At the r2SCAN with half a core hole level, an O atom (neighbours Ga at 1.86 Å (which has 4 O), In at 2.06 Å (6 O), In at 2.09 Å (6 O)) in In-Ga-O in the amorphous phase (In:Ga at. ratio 2:1) (non-defective cell, melt-quench realization 7, spectrum broadened by 1 eV, photon energies calibrated using the experimental ZnO peak) (remark: such values missed their lab check; a learned potential made the glass) shows an O K-edge XANES onset energy at σ = 0.25 Mb of 531.70 eV, a spectral centroid E_c of the oxygen K-edge absorption in the range 528 to 548 eV of 539.08 eV, an energy of the 1st of 2 peaks in the oxygen K-edge X-ray absorption spectrum of 533.4 eV and an energy of the 2nd of 2 peaks in the O K-edge XANES of 538.7 eV. At the r2SCAN+rVV10 on rev-vdW-DF2 geometries level, an ordered monolayer of the phosphonic acid C11H23O3P (R-PO(OH)2 → RPO3H* + ½ H2, R = undec-10-enyl) on Ag(111) (clean surface) (molecular coverage 3.47 nm⁻², 1 per periodic cell) (remark: this kind of calculation missed its lab check; such changes were mostly too negative) shows a work function change upon coating of -0.33 eV. At the PBEsol on HSE06 geometries level, a cadmium–indium defect pair (Cd_Ga–In_Ga) in GaN (charge +1, spin 1, about C1 symmetry, nucleus: Ga with 4 N at 1.93 to 1.95 Å, 5.19 Å from the atom with the most spin) shows a C_Q(⁶⁹Ga) of 8.81 MHz and a spin density integrated over the atom's Voronoi cell of 0.002 electrons. At the r2SCAN ΔSCF level, a tellurium–hydrogen defect pair (Te_As–Hᵢ) in GaAs (charge 0, atom: As with 4 Ga at 2.43 to 2.46 Å, 3.0 Å from the defect) (remark: such values missed their lab check; one k-point can split like atoms by about 0.3 eV) shows an As 3d BE shift vs. pristine crystal of -0.15 eV, an As 3d BE shift due to initial-state effects, relative to the perfect lattice of -0.15 eV and a ΔE_B(As 3d) due to final-state effects (vs. the pristine host) of 0.00 eV. At the DD-r2SCAN level, an aluminum–silicon defect pair (Al_Y–Si_Y) in cubic Y₂O₃ (most stable configuration of each charge state) (remark: not checked against measurements) shows a minimum principal component of the elastic dipole tensor, charge state -1, Fermi level at the valence band maximum (positive for expansion) of -12.8 eV, an intermediate principal value of the elastic dipole tensor (positive = expansive) for charge state -1, Fermi level at the VBM of -7.3 eV and a largest principal value of the elastic dipole tensor in charge state -1 with the Fermi level at the VBM (positive for lattice expansion) of -5.5 eV. According to r2SCAN on HSE06 geometries, Sc on Al's site next to a vacancy of N in wurtzite AlN (space group P63mc) (charge +2, spin 1/2, about Cs symmetry, nucleus: N with 4 Al at 1.84 to 1.92 Å, 3.65 Å from the atom with the most spin, mean of 2 alike) (remark: in a test radical the isotropic part was over 25% off the all-electron value) has a ¹⁴N isotropic hyperfine coupling constant of 8.20 MHz and a dipolar hyperfine coupling T of ¹⁴N (A∥ = A_iso + 2T) of 2.25 MHz. According to rev-vdW-DF2//r2SCAN+rVV10, the reaction O-TiCl3* + H2O → O-TiCl2(OH)* + HCl (co-reactant's ligand exchange; following O-H* + TiCl4 → O-TiCl3* + HCl; the grafted Ti is bonded to two O and one OH of the surface) on hydroxylated m-ZrO₂(001) with 7.5 bridging OH per nm² (A_cell = 1.07 nm²) (remark: not checked against measurements) has a reactant adsorption energy (negative if bound) of -1.14 eV, an energy of the separated products relative to the separated reactants of 0.36 eV, a ΔE from infinitely separated reactants to infinitely separated products for the best of the sites tested of -0.03 eV, a reaction energy ΔE from non-interacting reactants to adsorbed products, desorption not included of -0.21 eV and a desorption energy of the gas-phase product of 0.58 eV. At the RPBE on rescaled rev-vdW-DF2 geometries level, interstitial B beneath the Si-terminated (011) surface of MnP-type RhSi (axis convention b < a < c, θ(B) = 1.3 nm⁻², preferred site 0–2.15 Å deep) (remark: the same calculation in rev-vdW-DF2 missed its lab check on pure metals; metastable, as a structure with a displaced host atom lies lower) shows an absorption energy of B relative to BH₃(g) − 3/2 H₂(g) (negative = exothermic) of 0.13 eV and an energy relative to adsorbed B of -0.07 eV. According to B3LYP-D4/C-PCM, H₃PO₄-mediated Si–N bond cleavage in the SiF₃-NHSiH₃ cluster model of SiN_x in water (cluster-continuum, 1 added explicit waters, etchant at 1 M, addition–elimination via an adduct) (remark: this method missed its lab check; ωB97M-V's Si-N barriers are far below those from measured etch rates) has a free energy difference at 25 °C between the two points that fix the ωB97M-V barrier (upper minus lower) of 55.1 kJ mol⁻¹. At the r2SCAN level, an O atom (bonded to 1 In and 3 Zn; 3.95 Å from the defect) at interstitial H (charge -1; as a hydroxyl; nearest metals Zn at 2.4 Å, Ga at 2.6 Å, Zn at 2.6 Å, Ga at 2.7 Å and Zn at 2.8 Å) in amorphous mixed oxide of indium, gallium and zinc in the atomic proportions 1:1:4 (remark: such values missed their lab check; a learned potential made the glass; the structure isn't a minimum in HSE06; it may ionize in a larger cell; metals trap two of the electrons, and in HSE06 such forms are almost never as stable as charge +1; includes a lasting rearrangement of the glass) shows a NQCC C_Q for ¹⁷O of -2.12 MHz and an EFG asymmetry parameter η of 0.59. At the RPBE//rev-vdW-DF2 level, CH₃CH₂I(a) → C₂H₅(a) + I(a) on the Ru(0001) surface with a preadsorbed oxygen density of 9.8 atoms/nm² (slab cell with a surface area of 1.02 nm²) (remark: the layer rearranges into a higher form than its reference, and a lower one may exist; a structure isn't fully relaxed) shows a reverse activation barrier from the separately adsorbed products of 0.85 eV. According to PBEsol ΔSCF on HSE06 geometries, a Zr atom (bonded to 6 O at 2.04 to 2.26 Å; 2.3 Å from the defect's centre; 4.0 Å into the orthorhombic Hf0.5Zr0.5O2 from the interface) at an O vacancy (charge +2; 4.5 Å into the orthorhombic Hf0.5Zr0.5O2 from the interface) in a stack of orthorhombic Hf₀.₅Zr₀.₅O₂(100) slab supported on non-crystalline SiO₂ (remark: atoms' shifts narrowly missed their lab check; one small model of the interface; the alloy is an ordered stand-in) has a XPS binding-energy shift of Zr 3d from the same atom's defect-free value of 0.33 eV, a Zr 3d ΔBE, initial-state part (with defect minus without, same atom) of 0.35 eV and a final-state (screening) contribution to the Zr 3d binding energy shift relative to the same atom in the defect-free structure of -0.02 eV. At the HSE06+D3(BJ)//r2SCAN+rVV10 level, a single Pt adatom on monolayer h-BN under 1.5% of biaxial tension (remark: the same calculation in r2SCAN+rVV10 missed its lab check on metal adatoms) shows an adatom adsorption energy E_ads (gas-phase atom as zero, negative if bound) of -1.585 eV. At the RPBE on r2SCAN geometries level, titanium diffusion via vacancies in AuAl₂ (space group Fm3̄m, No. 225) (substituting for Al, as a complex with a vacant Al site) (remark: the same calculation in r2SCAN missed its lab check) shows an E_a for diffusion at constant c_v of 0.88 eV. According to r2SCAN, molybdenum diffusion via vacancies in TiAl₃ (space group I4/mmm, No. 139) (from Mo_Al plus V_Al, ground-state pair has Mo moved to the Ti sublattice, rich-limit chemical potentials from the elements or vanishing vacancy formation energy, competing compounds neglected) (remark: this method missed its lab check; a lower, disordered structure isn't counted; an upper bound; diffusion in real samples may be far faster) has a Q with thermal equilibrium vacancies (Ti-rich limit) of 3.03 eV and a Q with thermal equilibrium vacancies (Al-rich limit) of 3.61 eV. According to HSE06, a substitutional zinc impurity at the indium site in bixbyite In₂O₃ (In(C2) site, +3 charge state, 2 unpaired electrons) (remark: rough, as an atom is too loosely held to be harmonic) has a minimum principal value of the onsite force-constant tensor Φ_ii of the zinc atom of 6.3 eV/Å², an on-site IFC of Zn (intermediate axis) of 13.1 eV/Å² and a largest eigenvalue of the on-site force-constant matrix of Zn of 18.8 eV/Å². According to RPBE//rev-vdW-DF2, a layer of adsorbed CH on aluminum-terminated NiAl (100) (slab cell with a surface area of 1.0 nm²) (remark: not checked against measurements; lies above a mixture of thinner and denser layers in rev-vdW-DF2) has a ΔE_f per adsorbate at 6.0 nm^-2 vs. CH₄(g) and H₂(g), mean of 1.46 eV. At the r2SCAN+rVV10 level, a gain peak (mostly the O-H stretch of hydrogen-bonded OH bonded to Ta) in the infrared difference spectrum (after less before, reacting groups only, field normal to the surface, 20 cm-1 line width) of the step Ta-O-H* + HfCl4 → Ta-O-HfCl3* + HCl (earlier: TaCl5 binds at O-H and loses Cl as HCl, then H2O replaces the grafted group's Cl with OH, releasing HCl (four times)) on α-cristobalite SiO2(101) with 4.9 single silanols per nm² (1.6 nm² cell) (remark: such values missed their lab check in r2SCAN+rVV10; the product may have lower forms) shows an ω_harm of 3437 cm^-1. According to r2SCAN ΔSCF on r2SCAN+rVV10 geometries, a C atom (bonded to 3 H and C; C-C 1.52 Å; one of 8 alike) of intact adsorbed Ta(NtBu)(NEt2)3 on clean (0001) face of Al₂O₃ in the alpha phase (areal coverage of 0.73 per square nanometer) (remark: not checked against measurements; partly dissociated, with a bond stretched by over 18%) has a core-level C 1s binding-energy shift (relative to C bonded to 3 H and C in gaseous Ta(NtBu)(NEt2)3, a mean over 8 such atoms) of -0.17 eV, an initial-state part of the C 1s shift (relative to C bonded to 3 H and C in gaseous Ta(NtBu)(NEt2)3, a mean over 8 such atoms) of 0.56 eV and a final-state (screening) part of the C 1s shift (relative to C bonded to 3 H and C in gaseous Ta(NtBu)(NEt2)3, a mean over 8 such atoms) of -0.73 eV. According to G0W0@ωB97X-D3(BJ)//ωB97X-D3(BJ), gaseous Ru(iPrCp)2 (name: bis(isopropylcyclopentadienyl)ruthenium) (remark: not checked against measurements) has a binding energy of occupied level 13 counted down from the HOMO, degenerate levels counted once of 15.3 eV, a binding energy of occupied level 14 counted down from the HOMO, degenerate levels counted once of 16.6 eV, a binding energy of occupied level 15 counted down from the HOMO, degenerate levels counted once of 17.5 eV, a binding energy of occupied level 16 counted down from the HOMO, degenerate levels counted once of 17.8 eV, a binding energy of occupied level 17 counted down from the HOMO, degenerate levels counted once of 19.5 eV and a binding energy of occupied level 18 counted down from the HOMO, degenerate levels counted once of 22.1 eV. At the DD-r2SCAN level, a phosphorus–vacancy defect pair (P_Ge–V_Ge) in zinc-blende Si₀.₅Ge₀.₅ (ordered alloy, total magnetic moment 1 μB for q = 0 and 0 μB for q = -1) (remark: the same atoms are lower as another defect; it has rearranged away from the named sites; a lower electronic state was found; such values missed their lab check) shows a Franck–Condon shift d_FC in charge state -1, from the geometry of charge state 0 of 0.21 eV. At the PBE0-D3(BJ) on r2SCAN+rVV10 geometries level, the reaction Si-O + HCl → Si-Cl + H-O of one molecule with one Si-O bond in HfSiO₄ in the amorphous state (one typical bond, r(Si–O) = 1.65 Å, CN(attacked Si) = 4 O, CN(leaving O) = 1 Si + 2 Hf, θ at O = 95°, 127° relative to the bond) (remark: a learned potential made the glass; the molecule splits at another bond first) shows a calculated supercell band gap at Γ in the product state of 6.66 eV. According to HSE06 on r2SCAN geometries, Ru interstitial at the 30° Shockley partial dislocation in Si (space group Fd3̄m, No. 227) (Burgers vector 1/6⟨112⟩, line along ⟨110⟩, glide plane (111), core structure: glide set, with its core atoms paired along the line, one defect per 15.4 Å of line) (remark: not checked against measurements) has a stable q (core site, E_F − E_V = E_g/2) of 0.00 e, a thermodynamically stable defect charge state in bulk, midgap Fermi level of 0.00 e, a core-site defect level (0/-1) above bulk E_v of 0.86 eV, a +1/0 charge-state transition energy in the bulk crystal, away from the dislocation, referenced to the bulk valence band edge of 0.12 eV and a 0/-1 charge-state transition energy in the bulk crystal, away from the dislocation, referenced to the bulk valence band edge of 1.14 eV. According to r2SCAN, a free-standing 3.09 nm thick (101) film of Os2Al3 (space group I4/mmm) (51 atomic layers, both faces Al-terminated and cut 0.59 Å above the next Al layer, 300 K, current along [010], by projection on atomic spheres) (remark: magnetic here, unlike the bulk, perhaps spuriously; functionals differ widely on its moments) has a G_layer/G_total (ballistic, layer 31 from the top, Al) of 0.2 %, a G_layer/G_total (ballistic, layer 32 from the top, Al) of 0.4 %, a G_layer/G_total (ballistic, layer 33 from the top, Os) of 4.7 %, a G_layer/G_total (ballistic, layer 34 from the top, Os) of 4.4 %, a G_layer/G_total (ballistic, layer 35 from the top, Al) of 0.4 % and a G_layer/G_total (ballistic, layer 36 from the top, Al) of 0.2 %.